Computed values

cleavage of the Ge–Si bond by HF in water for the GeH3-SiH3 cluster model of SiGe, microsolvated by 3 additional H2O, c(etchant) = 1 mol/L, direct path without an adduct by PBE0-D3(BJ)/SMD//B3LYP-D4 (remark: this method missed its lab check; the change with temperature is unreliable; ωB97M-V's barriers for Ge and SiGe are far above those from measured etch rates) -> log10 of the Eyring rate per bond in s⁻¹ (80 °C, 1 mol/L of etchant) -13.1
neutral Si–O bond hydrolysis in Si(OSiH3)3–OSiH3 (SiO2 cluster model) in water, 3 additional explicit water molecules, pure water, associative mechanism by PBE0-D3(BJ)/SMD//B3LYP-D4 (remark: this method missed its lab check; the change with temperature is unreliable) -> log10 of the Eyring rate per bond in s⁻¹ (80 °C, in pure water) -1.8, log10 of the Eyring rate per bond in s⁻¹ (160 °C, in pure water) -1.1
cleavage of the Ge–O bond by HF in water for the GeF3-OGe(OH)3 cluster model of GeO2, 3 additional explicit water molecules, 1 M etchant, associative mechanism by r2SCAN-D4/SMD//B3LYP-D4 (remark: this method missed its lab check; the change with temperature is unreliable) -> log10 of the Eyring rate per bond in s⁻¹ (80 °C, 1 mol/L of etchant) 8.3
cleavage of the Ti–O bond by HCl in water for the TiF3-OTi(OH)3 cluster model of TiO2, explicit solvation by 3 extra waters, 1 molar etchant in preassociated form, bond from metal to entering group formed first by LC-ωPBE-D3(BJ)/SMD//B3LYP-D4 (remark: this method missed its lab check; the change with temperature is unreliable; the metal has fewer neighbors than in many solids, so may react far more easily than its film; the metal may hold too few waters; ωB97M-V's barriers on metals are below measured ones; forms with a further bridge, which can be much lower, were left out) -> log10 of the Eyring rate per bond in s⁻¹ (80 °C, 1 mol/L of preassociated etchant) 4.7
acid-mediated hydrolysis of the boron–fluorine bond of the [B(OH)F2–F]⁻ ion by H3O⁺ in aqueous medium, dissociative route in 1 M etchant with 3 extra explicit solvent waters by ωB97M-V/C-PCM//B3LYP-D4 (remark: this method missed its lab check; the change with temperature is unreliable; rough, as its top isn't a saddle) -> log10 of the Eyring rate per bond in s⁻¹ (80 °C, 1 mol/L of etchant) 2.7, log10 of the Eyring rate per bond in s⁻¹ (160 °C, 1 mol/L of etchant) 2.9
acid attack by H3O⁺ on the phosphosilicate glass (PSG) model cluster PO(OH)2-OSi(OH)3 in water with hydrolysis of the P–O bond, 3 additional explicit water molecules, 1 M etchant, associative mechanism by PBE0-D3(BJ)/SMD//B3LYP-D4 (remark: this method missed its lab check; the change with temperature is unreliable; probably too high, as the hydronium must stay beside the bond) -> log10 of the Eyring rate per bond in s⁻¹ (80 °C, 1 mol/L of etchant) -6.4, log10 of the Eyring rate per bond in s⁻¹ (160 °C, 1 mol/L of etchant) -5.0
aqueous cleavage of the Si-C bond of Si(OH)3-CH2Cl (a cluster model of a low-k film, as made or after a plasma) by acid hydrolysis with H3O⁺, microsolvated by 3 additional H2O, c(etchant) = 1 mol/L, direct path without an adduct by r2SCAN-D4/SMD//B3LYP-D4 (remark: this method missed its lab check; the change with temperature is unreliable; probably too high, as the hydronium must stay beside the bond) -> log10 of the Eyring rate per bond in s⁻¹ (80 °C, 1 mol/L of etchant) -15.4, log10 of the Eyring rate per bond in s⁻¹ (160 °C, 1 mol/L of etchant) -12.1
aqueous cleavage of the Si-O bond of Si(OH)2-O in the ring Si(OH)2O(SiH2O)4 (a cluster model of SiO2) by water, 3 additional explicit water molecules, pure water, associative mechanism by PBE0-D3(BJ)/SMD//B3LYP-D4 (remark: this method missed its lab check; the change with temperature is unreliable) -> log10 of the Eyring rate per bond in s⁻¹ (80 °C, in pure water) -0.2, log10 of the Eyring rate per bond in s⁻¹ (160 °C, in pure water) 0.3
the aqueous cleavage of the Si-C bond of Si(OSiH3)3-CH3 (a cluster model of a low-k organosilicate) by F⁻ with NH4⁺, 3 further explicit waters, etchant at 1 mol/L, its parts already together, direct path with no adduct by PBE0-D3(BJ)/SMD//B3LYP-D4 (remark: this method missed its lab check; the change with temperature is unreliable) -> log10 of the Eyring rate per bond in s⁻¹ (80 °C, 1 mol/L of preassociated etchant) -16.0
aqueous cleavage of the Si-N bond of Si(NH2)3-NHSiH3 (a cluster model of silicon nitride) by water (helped by NH4⁺), 3 additional explicit water molecules, 1 M etchant, associative mechanism by LC-ωPBE-D3(BJ)/SMD//B3LYP-D4 (remark: this method missed its lab check; the change with temperature is unreliable; probably overstates the barrier, as another protonated group would leave first; ωB97M-V's Si-N barriers are far below those from measured etch rates) -> log10 of the Eyring rate per bond in s⁻¹ (80 °C, 1 mol/L of etchant) 5.1
Ge-Ge bond cleavage in GeH(OH)2-GeH3 (a cluster model of germanium) by HF2⁻ in aqueous solution, 3 additional explicit water molecules, 1 M etchant, associative mechanism by ωB97M-V/C-PCM//B3LYP-D4 (remark: this method missed its lab check; the change with temperature is unreliable; ωB97M-V's barriers for Ge and SiGe are far above those from measured etch rates) -> log10 of the Eyring rate per bond in s⁻¹ (80 °C, 1 mol/L of etchant) -5.4
silicon nitride wet-etch step in which H2O cleaves the Si-N bond of the model cluster Si(OH)3-NH2 in aqueous solution, no further explicit waters, etchant at 1 mol/L, associative path by DLPNO-CCSD(T)/CBS//B3LYP-D4 plus ωB97M-V/SMD solvation (remark: this method missed its lab check; the change with temperature is unreliable; ωB97M-V's Si-N barriers are far below those from measured etch rates) -> log10 of the Eyring rate per bond in s⁻¹ (80 °C, in pure water) -2.4, log10 of the Eyring rate per bond in s⁻¹ (160 °C, in pure water) -0.5
Si–N bond cleavage by HF together with H3O⁺ in the silicon nitride cluster model Si(NHSiH3)2(NH2)-NHSiH3 in aqueous solution, associative mechanism, 3 additional explicit waters, preformed etchant complex at 1 mol/L by LC-ωPBE-D3(BJ)/SMD//B3LYP-D4 (remark: this method missed its lab check; the change with temperature is unreliable; probably overstates the barrier, as another protonated group would leave first; ωB97M-V's Si-N barriers are far below those from measured etch rates) -> log10 of the Eyring rate per bond in s⁻¹ (80 °C, 1 mol/L of preassociated etchant) 7.8
the aqueous cleavage of the Ta-O bond of TaO(OH)2-OTaO(OH)2 (a cluster model of Ta2O5) by two HF, 3 further explicit waters, etchant at 1 mol/L, its parts already together, a path on which the metal first binds the new group by ωB97M-V/C-PCM//B3LYP-D4 (remark: this method missed its lab check; the change with temperature is unreliable; the metal has fewer neighbors than in many solids, so may react far more easily than its film; the metal may hold too few waters; ωB97M-V's barriers on metals are below measured ones; forms with a further bridge, which can be much lower, were left out) -> log10 of the Eyring rate per bond in s⁻¹ (80 °C, 1 mol/L of preassociated etchant) -1.4
Ge–O bond scission in Ge(OH)F2-OGe(OH)3, a molecular model of GeO2, via acidic hydrolysis with H3O⁺ in water, 3 additional explicit water molecules, 1 M etchant, associative mechanism by PBE0-D3(BJ)/SMD//B3LYP-D4 (remark: this method missed its lab check; the change with temperature is unreliable; probably too high, as the hydronium must stay beside the bond) -> log10 of the Eyring rate per bond in s⁻¹ (80 °C, 1 mol/L of etchant) 2.3, log10 of the Eyring rate per bond in s⁻¹ (160 °C, 1 mol/L of etchant) 2.0
water attack facilitated by H3PO4(aq) on the SiN_x model cluster Si(NHSiH3)(OH)2-NHSiH3 with rupture of the Si–N bond, 3 additional explicit water molecules, 1 M etchant, associative mechanism by LC-ωPBE-D3(BJ)/SMD//B3LYP-D4 (remark: this method missed its lab check; the change with temperature is unreliable; ωB97M-V's Si-N barriers are far below those from measured etch rates) -> log10 of the Eyring rate per bond in s⁻¹ (80 °C, 1 mol/L of etchant) 3.6, log10 of the Eyring rate per bond in s⁻¹ (160 °C, 1 mol/L of etchant) 3.2
the aqueous cleavage of the Si-N bond of Si(OH)3-NHSiH3 (a cluster model of silicon nitride) by H2SO4, 3 further explicit waters, etchant at 1 mol/L, its parts already together, associative path by ωB97M-V/C-PCM//B3LYP-D4 (remark: this method missed its lab check; the change with temperature is unreliable; ωB97M-V's Si-N barriers are far below those from measured etch rates) -> log10 of the Eyring rate per bond in s⁻¹ (80 °C, 1 mol/L of preassociated etchant) 7.7, log10 of the Eyring rate per bond in s⁻¹ (160 °C, 1 mol/L of preassociated etchant) 6.6
aqueous oxidation of the Si-Si bond of Si(BH3⁻)(SiH3)(OH)-SiH3 (a cluster model of silicon with boron) by H2O2, one-step oxidation pathway at c_etchant = 1 M, model with 3 additional explicit H₂O by PBE0-D3(BJ)/SMD//B3LYP-D4 (remark: this method missed its lab check; the change with temperature is unreliable) -> log10 of the Eyring rate per bond in s⁻¹ (80 °C, 1 mol/L of etchant) -5.1
Y-O bond scission in Y(OH)2(H2O)-OSi(OH)3 (Y silicate cluster model) by H2O2 in water without O-O bond cleavage, 3 additional explicit waters, etchant concentration 1 mol/L, via initial coordination of the entering group to the metal by ωB97M-V/C-PCM//B3LYP-D4 (remark: this method missed its lab check; the change with temperature is unreliable; the metal has fewer neighbors than in many solids, so may react far more easily than its film; the metal may hold too few waters; ωB97M-V's barriers on metals are below measured ones; forms with a further bridge, which can be much lower, were left out) -> log10 of the Eyring rate per bond in s⁻¹ (80 °C, 1 mol/L of etchant) 4.6
cleavage of the Ga–O bond by H2SO4 in water for the Ga(OH)2(H2O)-OGa(OH)2(H2O) cluster model of Ga2O3, explicit solvation by 3 extra waters, 1 molar etchant in preassociated form, bond from metal to entering group formed first by LC-ωPBE-D3(BJ)/SMD//B3LYP-D4 (remark: this method missed its lab check; the change with temperature is unreliable; the metal has fewer neighbors than in many solids, so may react far more easily than its film; the metal may hold too few waters; ωB97M-V's barriers on metals are below measured ones; forms with a further bridge, which can be much lower, were left out) -> log10 of the Eyring rate per bond in s⁻¹ (80 °C, 1 mol/L of preassociated etchant) 4.2, log10 of the Eyring rate per bond in s⁻¹ (160 °C, 1 mol/L of preassociated etchant) 5.7
the aqueous cleavage of the Ge-Ge bond of GeH(SiH3)2-GeH3 (a cluster model of SiGe) by F⁻, 3 further explicit waters, etchant at 1 mol/L, direct path with no adduct by ωB97M-V/C-PCM//B3LYP-D4 (remark: this method missed its lab check; the change with temperature is unreliable; ωB97M-V's barriers for Ge and SiGe are far above those from measured etch rates) -> log10 of the Eyring rate per bond in s⁻¹ (80 °C, 1 mol/L of etchant) -11.7
cleavage of the Ga–N bond by HCl in water for the Ga(OH)2(H2O)-NHGa(OH)2(H2O) cluster model of GaN, explicit solvation by 3 extra waters, 1 molar etchant in preassociated form, bond from metal to entering group formed first by r2SCAN-D4/SMD//B3LYP-D4 (remark: this method missed its lab check; the change with temperature is unreliable; the metal has fewer neighbors than in many solids, so may react far more easily than its film; the metal may hold too few waters; ωB97M-V's barriers on metals are below measured ones; forms with a further bridge, which can be much lower, were left out) -> log10 of the Eyring rate per bond in s⁻¹ (80 °C, 1 mol/L of preassociated etchant) 4.8
the aqueous cleavage of the W-O bond of WO2(OH)-OWO2OH (a cluster model of WO3) by OH⁻, 3 further explicit waters, etchant at 1 mol/L, hydrolysis by LC-ωPBE-D3(BJ)/SMD//B3LYP-D4 (remark: this method missed its lab check; the change with temperature is unreliable; the metal has fewer neighbors than in many solids, so may react far more easily than its film; the metal may hold too few waters; ωB97M-V's barriers on metals are below measured ones; forms with a further bridge, which can be much lower, were left out) -> log10 of the Eyring rate per bond in s⁻¹ (80 °C, 1 mol/L of etchant) 5.8
the aqueous cleavage of the Si-O bond of Si(OH)3-OSiH3 (a cluster model of SiO2) by HF, 1 further explicit water, etchant at 1 mol/L, associative path by LC-ωPBE-D3(BJ)/SMD//B3LYP-D4 (remark: this method missed its lab check; the change with temperature is unreliable) -> log10 of the Eyring rate per bond in s⁻¹ (80 °C, 1 mol/L of etchant) 0.0
aqueous reaction in which F⁻ breaks the Ge-Ge bond of the Ge model cluster GeH(GeH3)2-GeH3, microsolvated by 3 additional H2O, c(etchant) = 1 mol/L, direct path without an adduct by ωB97M-V/C-PCM//B3LYP-D4 (remark: this method missed its lab check; the change with temperature is unreliable; ωB97M-V's barriers for Ge and SiGe are far above those from measured etch rates) -> log10 of the Eyring rate per bond in s⁻¹ (80 °C, 1 mol/L of etchant) -11.4
the aqueous cleavage of the Si-Si bond of SiH-Si at a corner of a ten-atom cage cut from silicon and capped with H, as on a (111) face (a cluster model of silicon) by HF2⁻, 3 further explicit waters, etchant at 1 mol/L, associative path by PBE0-D3(BJ)/SMD//B3LYP-D4 (remark: this method missed its lab check; the change with temperature is unreliable; a lower path may exist) -> log10 of the Eyring rate per bond in s⁻¹ (80 °C, 1 mol/L of etchant) -7.4
F⁻-induced scission of the Ge-H bond of GeH(GeH3)2-H (a Ge model cluster) in water, microsolvated by 3 additional H2O, c(etchant) = 1 mol/L, direct path without an adduct by PBE0-D3(BJ)/SMD//B3LYP-D4 (remark: this method missed its lab check; the change with temperature is unreliable; ωB97M-V's barriers for Ge and SiGe are far above those from measured etch rates) -> log10 of the Eyring rate per bond in s⁻¹ (80 °C, 1 mol/L of etchant) -13.3
cleavage of the Si–O bond by HF in water for the Si(OH)3-OSi(OSiH3)3 cluster model of SiO2, 3 additional explicit water molecules, 1 M etchant, associative mechanism by ωB97M-V/C-PCM//B3LYP-D4 (remark: this method missed its lab check; the change with temperature is unreliable) -> log10 of the Eyring rate per bond in s⁻¹ (80 °C, 1 mol/L of etchant) 1.4
neutral Y–O bond hydrolysis in Y(OH)F(H2O)–OY(OH)2(H2O) (Y2O3 cluster model) in water, hydrolyzed in pure water, 3 more waters included explicitly by PBE0-D3(BJ)/SMD//B3LYP-D4 (remark: this method missed its lab check; the change with temperature is unreliable; the metal has fewer neighbors than in many solids, so may react far more easily than its film; the metal may hold too few waters; ωB97M-V's barriers on metals are below measured ones; forms with a further bridge, which can be much lower, were left out) -> log10 of the Eyring rate per bond in s⁻¹ (80 °C, in pure water) 7.2, log10 of the Eyring rate per bond in s⁻¹ (160 °C, in pure water) 7.9
the aqueous cleavage of the Zr-N bond of Zr(OH)3-NHZr(OH)3 (a cluster model of the oxidised surface of a nitride of Zr) by HF2⁻, 3 further explicit waters, etchant at 1 mol/L, a path on which the metal first binds the new group by ωB97M-V/C-PCM//B3LYP-D4 (remark: this method missed its lab check; the change with temperature is unreliable; rough, as its top isn't a saddle; the metal has fewer neighbors than in many solids, so may react far more easily than its film; the metal may hold too few waters; ωB97M-V's barriers on metals are below measured ones; forms with a further bridge, which can be much lower, were left out) -> log10 of the Eyring rate per bond in s⁻¹ (80 °C, 1 mol/L of etchant) -0.4
the aqueous cleavage of the Si-O bond of Si(OH)2F-OSi(OH)3 (a cluster model of SiO2) by H2PO4⁻, 3 further explicit waters, etchant at 1 mol/L, associative path by r2SCAN-D4/SMD//B3LYP-D4 (remark: this method missed its lab check; the change with temperature is unreliable) -> log10 of the Eyring rate per bond in s⁻¹ (80 °C, 1 mol/L of etchant) 4.8, log10 of the Eyring rate per bond in s⁻¹ (160 °C, 1 mol/L of etchant) 6.3
aqueous cleavage of the Si-O bond of Si(CH3)3-OSiH3 (a cluster model of a low-k organosilicate) by acetic acid, 3 additional explicit water molecules, 1 M etchant, associative mechanism by ωB97M-V/C-PCM//B3LYP-D4 (remark: this method missed its lab check; the change with temperature is unreliable) -> log10 of the Eyring rate per bond in s⁻¹ (80 °C, 1 mol/L of etchant) -8.5